Relaxed structures from a DFT study of interstitial Ni at the threading screw (c-type) dislocation in AlN (P63mc)

They can include metastable forms and reference structures, such as a clean host or a free molecule. Learned potentials proposed many of the starting structures, and made any amorphous part.

The defect in the dipole's cell (Al336N336Ni, charge -1, net moment 1 μB), relaxed in r2SCAN:
673
Lattice="17.0646 -18.8737 2.4891 20.2065 18.8737 -2.4891 0 0 9.9566" pbc="T T T"
N 26.654 11.681 -1.409
N 17.395 11.666 -1.315
N 15.875 14.326 -1.276
N 20.478 11.684 -1.19
N 23.567 11.691 -1.225
N 18.939 14.393 -1.058
Al 14.234 9.898 -1.029
N 22.03 14.397 -1.021
Al 26.675 9.877 -0.871
Al 15.8 7.227 -0.832
Al 25.111 7.19 -0.763
Al 17.36 9.878 -0.761
Al 15.812 12.538 -0.806
Al 18.902 7.185 -0.657
Al 23.567 9.884 -0.689
Al 25.13 12.575 -0.662
N 20.477 17.099 -0.745
Al 17.342 4.505 -0.574
Al 23.561 4.484 -0.562
Al 22.009 7.183 -0.636
Al 20.462 9.879 -0.649
Al 18.917 12.574 -0.598
Al 22.023 12.577 -0.555
Al 20.448 4.492 -0.495
Al 17.368 15.257 -0.45
Al 20.475 15.268 -0.347
N 34.354 1.799 -0.168
N 4.913 4.51 -0.096
Al 1.805 0.882 0.128
Al 4.903 0.886 0.111
N 7.979 4.624 0.097
Al 14.105 -0.921 0.186
Al 35.957 0.873 0.2
N 9.334 2.085 0.179
Al 7.945 0.932 0.26
N 31.117 1.753 0.318
N 32.832 4.492 0.271
Al 32.802 0.843 0.401
N 9.598 7.22 0.391
Al 15.762 -3.582 0.481
Al 6.456 3.603 0.489
N 11.16 9.911 0.524
N 11.069 -4.506 0.605
N 29.797 -4.512 0.649
Al 29.639 -1.492 0.626
N 11.156 4.516 0.582
Al 11.062 1.51 0.672
N 29.714 4.511 0.689
N 12.709 7.217 0.749
Al 26.6 -6.34 0.843
Al 28.075 -3.798 0.814
Al 12.664 -3.529 0.823
Al 7.981 6.362 0.802
Al 9.448 3.784 0.883
N 28.187 7.194 0.876
N 14.263 9.909 0.874
N 12.869 1.971 1.029
Al 31.305 3.555 0.984
N 26.638 9.878 1.029
N 7.99 -4.487 1.068
N 28.109 1.841 1.086
N 26.589 4.521 1.084
N 14.276 4.562 1.085
N 15.815 7.215 1.068
N 25.074 7.197 1.134
N 17.373 9.887 1.136
N 15.839 12.577 1.086
Al 11.136 -6.29 1.186
N 31.441 -1.906 1.188
N 9.573 -1.734 1.237
Al 11.118 6.319 1.158
N 18.901 7.177 1.242
N 23.547 9.896 1.211
N 25.104 12.595 1.24
Al 9.576 -8.997 1.328
Al 29.749 -6.28 1.258
N 17.338 4.475 1.326
N 23.526 4.479 1.339
Al 29.777 6.285 1.292
N 21.992 7.182 1.265
Al 12.674 9.015 1.305
N 20.46 9.887 1.251
N 18.93 12.592 1.301
N 22.015 12.597 1.345
N 4.919 -4.478 1.365
N 20.433 4.471 1.407
N 17.407 15.294 1.444
Al 9.574 -3.617 1.521
N 6.443 -1.775 1.545
N 25.056 1.783 1.492
Al 28.178 3.649 1.516
Al 12.7 3.692 1.55
Al 28.225 8.978 1.47
Al 14.231 11.705 1.472
Al 8.025 -6.303 1.561
N 15.759 1.751 1.561
N 18.865 1.769 1.639
N 21.968 1.771 1.626
Al 26.652 6.307 1.623
Al 14.234 6.353 1.565
Al 15.789 9.012 1.618
N 20.484 15.296 1.551
Al 31.368 -3.64 1.659
N 3.369 -1.772 1.698
N 34.424 -1.768 1.714
Al 29.609 1.004 1.662
Al 25.108 8.983 1.716
Al 26.663 11.648 1.675
Al 17.332 6.298 1.801
Al 23.552 6.288 1.836
Al 18.902 8.98 1.799
Al 22.008 8.982 1.832
Al 17.362 11.673 1.763
Al 15.818 14.354 1.782
Al 6.482 -3.61 1.932
N 20.383 -0.925 1.933
N 23.442 -0.931 1.921
N 26.375 -0.922 1.947
Al 15.766 3.61 1.899
Al 25.097 3.604 1.903
Al 20.445 6.286 1.894
Al 20.465 11.675 1.888
Al 23.568 11.678 1.854
N 17.28 -0.93 1.966
N 1.803 0.923 2.029
N 4.908 0.932 2.017
Al 18.878 3.6 2.049
Al 21.989 3.596 2.048
Al 18.923 14.365 2.023
Al 3.375 -3.604 2.102
N 14.081 -0.975 2.106
N 7.952 0.947 2.126
Al 26.598 0.9 2.096
N 35.952 0.923 2.097
Al 22.027 14.37 2.058
N 18.856 -3.616 2.23
N 21.965 -3.62 2.226
Al 7.889 -0.88 2.238
Al 10.67 -0.7 2.215
N 29.196 -0.726 2.162
Al 14.129 0.95 2.174
N 25.076 -3.629 2.342
Al 17.306 0.911 2.312
Al 20.42 0.908 2.324
Al 23.528 0.907 2.275
N 32.777 0.929 2.308
Al 20.491 17.063 2.329
N 18.865 -14.38 2.359
N 20.419 -6.302 2.414
N 15.744 -3.62 2.376
Al 32.781 -0.987 2.39
Al 1.816 -0.912 2.416
Al 4.906 -0.91 2.36
Al 35.973 -0.92 2.44
N 10.979 1.017 2.442
N 6.475 3.627 2.396
N 15.74 -14.387 2.473
N 17.311 -11.696 2.534
N 20.422 -11.682 2.491
N 18.868 -8.996 2.517
N 21.975 -8.981 2.538
N 17.311 -6.306 2.481
N 23.536 -6.309 2.493
N 23.52 -11.641 2.6
N 15.763 -9.01 2.64
Al 18.845 -1.784 2.632
Al 21.928 -1.786 2.621
N 14.198 -11.689 2.721
N 25.098 -8.989 2.712
N 14.207 -6.343 2.691
N 26.644 -6.32 2.745
N 12.635 -3.682 2.728
N 28.166 -3.697 2.667
Al 27.849 -1.855 2.678
Al 15.728 -1.769 2.711
Al 24.948 -1.785 2.687
Al 3.355 1.782 2.702
N 9.552 3.709 2.743
N 8.026 6.338 2.702
Al 6.438 1.792 2.788
Al 17.316 -15.303 2.918
Al 20.422 -15.295 2.877
N 12.646 -8.997 2.899
Al 17.319 -4.484 2.949
Al 20.416 -4.483 2.878
Al 23.518 -4.487 2.938
Al 34.389 1.742 2.882
N 31.299 3.679 2.874
N 11.085 -11.683 3.021
Al 4.908 4.49 2.979
Al 14.208 -15.316 3.112
Al 18.874 -12.602 3.05
Al 21.971 -12.583 3.084
Al 20.425 -9.888 3.104
Al 18.876 -7.189 3.058
Al 21.971 -7.177 3.071
N 11.089 -6.306 3.086
Al 9.492 1.865 3.051
N 11.158 6.293 3.058
Al 15.771 -12.609 3.166
Al 17.33 -9.907 3.152
Al 23.515 -9.861 3.209
N 9.54 -8.993 3.227
Al 15.787 -7.213 3.193
Al 25.07 -7.186 3.243
N 29.794 -6.246 3.159
Al 14.239 -4.542 3.171
Al 26.607 -4.505 3.205
Al 7.976 4.537 3.229
N 29.741 6.304 3.193
N 12.71 8.989 3.206
Al 14.229 -9.903 3.342
Al 12.721 -1.96 3.313
Al 32.894 4.517 3.327
Al 12.67 -12.601 3.419
N 9.432 -3.723 3.39
N 12.666 3.535 3.447
N 28.102 3.726 3.405
N 28.197 8.988 3.37
N 14.269 11.693 3.369
Al 26.638 -9.857 3.456
Al 12.682 -7.209 3.484
N 7.966 -6.33 3.462
N 29.645 1.313 3.54
Al 31.373 1.936 3.452
N 14.247 6.282 3.459
N 26.613 6.329 3.523
Al 9.567 7.213 3.461
N 15.81 8.984 3.516
Al 11.126 -9.903 3.638
Al 28.197 -7.157 3.553
N 31.414 -3.537 3.566
N 25.088 8.993 3.615
Al 11.128 9.919 3.602
N 26.646 11.668 3.575
Al 11.105 -4.52 3.672
Al 29.753 -4.433 3.73
Al 11.074 4.514 3.68
N 17.346 6.271 3.7
N 23.536 6.276 3.739
N 18.917 8.967 3.697
N 22.007 8.979 3.733
N 17.395 11.661 3.658
N 15.888 14.337 3.668
Al 9.573 -7.215 3.846
N 6.443 -3.574 3.842
N 10.966 -1.361 3.805
N 15.78 3.567 3.79
N 25.07 3.581 3.81
Al 29.762 4.509 3.767
N 20.446 6.269 3.794
Al 12.663 7.209 3.838
N 20.477 11.683 3.788
N 23.564 11.695 3.755
N 18.879 3.573 3.947
N 21.978 3.571 3.948
Al 28.218 7.195 3.949
N 18.946 14.386 3.923
N 3.361 -3.574 4.001
Al 29.528 -0.547 4.003
N 26.586 0.883 3.97
Al 14.226 9.903 3.951
N 22.035 14.398 3.959
N 7.913 -0.861 4.084
N 14.118 0.869 4.088
Al 28.042 2.016 4.144
Al 14.196 4.497 4.139
Al 15.776 7.198 4.145
Al 26.668 9.871 4.112
Al 7.979 -4.597 4.185
Al 9.293 -2.054 4.212
N 17.299 0.877 4.205
N 20.417 0.879 4.223
N 23.518 0.876 4.177
Al 12.454 1.772 4.244
Al 26.62 4.568 4.191
Al 25.094 7.208 4.219
Al 17.352 9.87 4.214
Al 15.819 12.546 4.156
N 20.509 17.101 4.23
N 1.827 -0.877 4.313
N 4.899 -0.874 4.258
N 36.029 -0.871 4.33
N 32.987 -0.849 4.303
Al 18.89 7.181 4.319
Al 21.999 7.186 4.344
Al 20.457 9.878 4.329
Al 23.56 9.89 4.291
Al 25.13 12.578 4.317
Al 4.918 -4.506 4.444
Al 17.312 4.495 4.401
Al 23.543 4.494 4.419
Al 18.917 12.569 4.381
Al 22.022 12.579 4.424
N 18.873 -1.815 4.53
N 21.969 -1.815 4.521
Al 20.434 4.491 4.484
Al 17.377 15.258 4.524
N 15.795 -1.826 4.605
N 25.066 -1.811 4.583
N 28.165 -1.765 4.566
N 3.383 1.811 4.603
Al 15.702 1.806 4.582
Al 25.096 1.803 4.588
Al 20.482 15.269 4.628
Al 6.446 -1.807 4.684
Al 31.495 -1.84 4.697
N 6.52 1.814 4.689
Al 18.859 1.806 4.708
Al 21.982 1.803 4.703
N 17.314 -15.269 4.817
N 20.429 -15.262 4.778
N 17.323 -4.513 4.848
N 20.429 -4.504 4.778
N 23.554 -4.503 4.839
Al 3.37 -1.81 4.784
Al 34.485 -1.817 4.771
N 34.423 1.819 4.783
N 9.698 1.866 4.909
N 4.938 4.502 4.882
N 14.194 -15.277 5.007
N 18.877 -12.583 4.951
N 21.988 -12.566 4.986
N 20.435 -9.885 5.005
N 18.879 -7.201 4.958
N 21.992 -7.187 4.972
Al 17.337 -0.882 5.038
Al 20.425 -0.884 5.015
Al 23.519 -0.876 5.022
Al 26.645 -0.879 5.029
N 15.76 -12.588 5.066
N 17.327 -9.905 5.052
N 23.547 -9.864 5.109
N 15.785 -7.237 5.092
N 25.118 -7.181 5.14
N 14.264 -4.621 5.066
N 26.706 -4.468 5.097
N 12.913 -2.081 5.145
Al 1.824 0.884 5.107
Al 4.94 0.883 5.1
N 8.056 4.525 5.119
Al 17.31 -17.1 5.23
N 14.211 -9.891 5.241
Al 14.302 -0.926 5.215
Al 8.131 0.928 5.19
Al 35.989 0.878 5.178
N 32.881 4.568 5.229
N 12.655 -12.557 5.313
Al 18.883 -3.581 5.309
Al 21.986 -3.58 5.301
N 31.438 2.006 5.295
Al 18.873 -14.399 5.436
N 26.673 -9.871 5.355
N 12.652 -7.213 5.386
N 28.244 -7.177 5.449
Al 15.788 -3.598 5.442
Al 25.093 -3.568 5.427
Al 32.909 0.906 5.407
N 9.61 7.208 5.359
Al 15.768 -14.409 5.55
N 11.096 -9.893 5.538
Al 20.432 -6.278 5.493
Al 6.48 3.587 5.483
N 11.159 9.899 5.502
Al 17.33 -11.706 5.611
Al 20.425 -11.688 5.569
Al 18.881 -8.99 5.594
Al 21.977 -8.971 5.619
Al 17.338 -6.291 5.556
Al 23.538 -6.271 5.577
N 11.093 -4.51 5.57
N 29.823 -4.446 5.623
N 11.176 4.513 5.573
Al 23.515 -11.658 5.687
Al 15.795 -9.012 5.72
N 9.544 -7.205 5.747
Al 11.19 -1.496 5.652
N 29.738 4.513 5.676
N 12.705 7.203 5.735
Al 14.235 -11.688 5.797
Al 25.087 -8.965 5.79
Al 14.269 -6.354 5.785
Al 26.653 -6.251 5.811
Al 28.218 -3.426 5.766
Al 9.58 3.541 5.803
Al 8.02 6.307 5.773
N 14.264 9.891 5.85
Al 12.801 -3.776 5.856
N 28.188 7.206 5.851
Al 12.682 -9.003 5.977
N 9.384 -1.963 6.024
Al 29.801 1.293 6.001
N 28.039 1.933 5.971
Al 31.397 3.689 6.024
N 14.264 4.493 6.021
N 15.81 7.192 6.041
N 26.649 9.899 6.011
Al 11.127 -11.687 6.103
N 7.978 -4.554 6.089
N 26.605 4.54 6.091
Al 11.115 6.299 6.148
N 25.079 7.207 6.117
N 17.381 9.863 6.112
N 15.871 12.521 6.054
Al 11.135 -6.309 6.152
Al 29.738 -6.235 6.225
N 12.679 1.746 6.187
N 18.906 7.17 6.22
N 21.998 7.179 6.244
N 20.465 9.883 6.23
N 23.551 9.901 6.19
N 25.116 12.606 6.216
Al 9.578 -9 6.304
N 4.919 -4.472 6.343
N 17.34 4.477 6.304
N 23.539 4.468 6.319
Al 29.776 6.299 6.264
Al 12.675 9.003 6.283
N 18.937 12.582 6.282
N 22.023 12.598 6.324
N 20.442 4.468 6.385
Al 28.23 8.989 6.45
Al 14.242 11.685 6.438
N 17.411 15.277 6.428
Al 9.553 -3.681 6.545
N 31.593 -1.888 6.527
N 25.11 1.739 6.493
N 15.808 1.778 6.486
Al 12.678 3.627 6.478
Al 28.189 3.656 6.55
Al 14.228 6.309 6.518
N 20.494 15.295 6.527
Al 8.02 -6.345 6.564
N 6.495 -1.745 6.58
N 18.887 1.77 6.61
N 21.994 1.763 6.605
Al 26.656 6.323 6.614
Al 15.789 8.994 6.59
Al 31.38 -3.682 6.68
N 3.392 -1.768 6.684
N 34.53 -1.777 6.666
Al 25.115 8.995 6.696
Al 17.379 11.641 6.743
Al 26.686 11.681 6.653
Al 17.335 6.296 6.778
Al 23.56 6.284 6.815
Al 18.909 8.97 6.777
Al 22.015 8.98 6.81
Al 23.579 11.684 6.832
Al 15.874 14.261 6.786
Al 6.489 -3.605 6.912
N 26.742 -1.007 6.946
N 17.335 -0.93 6.943
N 20.431 -0.927 6.914
N 23.545 -0.937 6.913
Al 15.773 3.614 6.876
Al 25.116 3.585 6.879
Al 20.451 6.283 6.873
Al 20.475 11.672 6.866
N 1.827 0.925 7.008
N 4.951 0.934 6.995
Al 18.886 3.6 7.023
Al 22 3.59 7.027
Al 18.937 14.36 6.997
Al 22.039 14.372 7.035
N 17.327 -17.064 7.131
Al 3.382 -3.601 7.085
N 14.299 -0.936 7.078
Ni 30.243 -0.634 7.088
Al 26.724 0.885 7.09
N 35.982 0.926 7.083
N 8.157 0.981 7.111
N 18.877 -3.616 7.21
N 21.989 -3.621 7.2
Al 8.127 -0.943 7.182
Al 11.563 0.734 7.169
Al 14.355 0.891 7.185
N 18.879 -14.379 7.337
N 15.77 -3.622 7.347
N 25.11 -3.635 7.316
Al 4.948 -0.907 7.342
Al 17.347 0.912 7.285
Al 20.443 0.907 7.303
Al 23.562 0.901 7.265
N 32.884 0.94 7.28
Al 20.503 17.059 7.313
N 20.43 -6.303 7.393
N 11.282 -0.984 7.404
Al 1.842 -0.91 7.397
Al 33.002 -0.913 7.371
Al 36.027 -0.917 7.428
N 6.496 3.623 7.379
N 15.761 -14.375 7.45
N 17.32 -11.692 7.512
N 20.434 -11.685 7.47
N 18.875 -8.997 7.495
N 21.986 -8.988 7.518
N 17.322 -6.308 7.457
N 23.546 -6.304 7.475
N 23.546 -11.67 7.583
N 15.771 -9.001 7.62
Al 18.884 -1.784 7.613
Al 21.988 -1.788 7.596
Al 25.126 -1.781 7.627
N 14.215 -11.664 7.697
N 25.106 -8.99 7.687
N 14.224 -6.329 7.685
N 26.67 -6.314 7.699
N 12.696 -3.695 7.714
N 28.26 -3.631 7.681
Al 15.807 -1.786 7.732
Al 3.38 1.783 7.677
Al 6.509 1.773 7.723
N 9.608 3.69 7.709
N 8.038 6.345 7.665
N 29.653 1.091 7.847
Al 17.329 -15.299 7.896
Al 20.437 -15.295 7.855
N 12.65 -8.987 7.877
Al 17.336 -4.489 7.924
Al 20.434 -4.482 7.856
Al 23.542 -4.477 7.921
Al 34.42 1.769 7.882
N 31.315 3.616 7.919
Al 18.882 -12.601 8.029
N 11.093 -11.668 8.005
Al 18.884 -7.19 8.036
Al 21.982 -7.179 8.049
Al 12.755 -1.848 8.01
Al 4.918 4.481 7.96
N 11.162 6.311 8.049
Al 14.226 -15.295 8.077
Al 15.78 -12.6 8.143
Al 21.983 -12.591 8.065
Al 17.336 -9.903 8.132
Al 20.431 -9.891 8.083
N 11.094 -6.279 8.053
N 29.79 -6.286 8.129
Al 26.656 -4.487 8.133
Al 23.53 -9.876 8.184
N 9.544 -8.974 8.206
Al 15.798 -7.207 8.18
Al 25.089 -7.18 8.207
Al 14.27 -4.525 8.198
Al 28.336 -1.852 8.185
Al 8.004 4.548 8.157
N 29.739 6.283 8.164
N 12.715 8.994 8.183
Al 14.236 -9.888 8.323
Al 31.265 1.76 8.324
Al 9.517 1.968 8.3
N 12.817 3.731 8.348
Al 32.899 4.484 8.335
N 28.199 8.98 8.349
N 14.277 11.68 8.342
Al 12.695 -12.561 8.404
Al 26.639 -9.871 8.431
N 9.586 -3.519 8.444
N 28.168 3.577 8.442
N 14.288 6.336 8.42
Al 9.568 7.212 8.445
Al 12.685 -7.197 8.458
Al 28.193 -7.171 8.531
N 8.006 -6.272 8.459
N 31.478 -3.777 8.537
N 26.636 6.289 8.508
N 15.824 8.998 8.491
Al 11.128 -9.889 8.62
Al 11.143 4.525 8.638
N 25.099 8.984 8.593
Al 11.126 9.903 8.58
Al 11.178 -4.499 8.668
Al 29.785 -4.498 8.718
N 17.359 6.28 8.681
N 23.546 6.268 8.714
N 18.923 8.97 8.678
N 22.012 8.977 8.71
Al 9.59 -7.194 8.838
N 6.473 -3.56 8.803
N 30.008 -1.303 8.829
N 11.276 1.38 8.773
N 15.81 3.579 8.786
N 25.083 3.555 8.774
Al 29.777 4.487 8.753
N 20.455 6.269 8.772
Al 12.68 7.219 8.805
N 18.898 3.573 8.923
N 21.99 3.568 8.926
Al 28.225 7.183 8.934
N 3.378 -3.573 8.982
N 26.657 0.81 8.998
N 14.331 0.872 9.034
Al 8.06 -4.487 9.142
N 8.136 -0.861 9.098
Al 28.314 1.756 9.108
Al 14.276 4.602 9.137
N 4.954 -0.873 9.235
N 33.033 -0.872 9.234
N 17.352 0.877 9.184
N 20.435 0.876 9.201
N 23.537 0.868 9.16
Al 12.953 2.063 9.172
Al 26.658 4.496 9.153
Al 31.604 -2.029 9.272
Al 9.805 -1.763 9.257
N 1.843 -0.88 9.294
N 36.034 -0.883 9.326
Al 4.947 -4.495 9.419
N 25.007 -1.857 9.51
N 18.841 -1.815 9.512
N 21.941 -1.824 9.49
Al 25.138 1.786 9.55
Al 6.554 -1.8 9.598
N 15.712 -1.811 9.633
N 3.355 1.812 9.576
N 6.444 1.83 9.619
Al 15.807 1.812 9.622
Al 18.892 1.808 9.694
Al 22 1.8 9.682
N 17.323 -15.265 9.796
N 20.44 -15.262 9.755
N 17.295 -4.506 9.827
N 20.412 -4.505 9.756
N 23.523 -4.518 9.821
Al 3.403 -1.807 9.754
Al 34.487 -1.828 9.773
N 18.877 -12.581 9.929
N 18.866 -7.198 9.937
N 21.977 -7.194 9.949
N 12.532 -1.858 9.869
N 14.208 -15.267 9.98
N 15.761 -12.583 10.044
N 21.99 -12.574 9.965
N 17.318 -9.896 10.032
N 20.428 -9.887 9.983
N 26.592 -4.633 10.028
N 27.924 -2.108 10.034
Al 17.297 -0.88 10.028
Al 20.405 -0.888 9.99
Al 23.492 -0.896 9.976
N 23.536 -9.878 10.082
N 15.758 -7.208 10.077
N 25.085 -7.229 10.109
N 14.182 -4.52 10.089
Al 26.518 -0.95 10.055
Al 17.329 -17.095 10.21
N 14.203 -9.891 10.222
N 12.653 -12.579 10.304
N 26.668 -9.878 10.334
Al 18.864 -3.581 10.287
Al 21.967 -3.584 10.28
Al 18.88 -14.398 10.414
N 12.636 -7.205 10.356
N 28.23 -7.197 10.439
Al 25.07 -3.6 10.388
Al 15.774 -14.402 10.526
Al 20.426 -11.69 10.546
N 11.093 -9.896 10.518
Al 17.324 -6.284 10.538
Al 20.421 -6.279 10.47
Al 23.523 -6.286 10.547
Al 17.328 -11.7 10.59
Al 18.876 -8.988 10.573
Al 21.971 -8.976 10.594
Al 23.517 -11.667 10.656
Al 15.781 -8.997 10.699
N 9.547 -7.198 10.734
Al 14.231 -11.693 10.779
Al 25.071 -8.992 10.767
Al 14.226 -6.3 10.756
Al 12.677 -8.995 10.955
Al 11.123 -11.696 11.079
N 17.302 -17.068 12.111
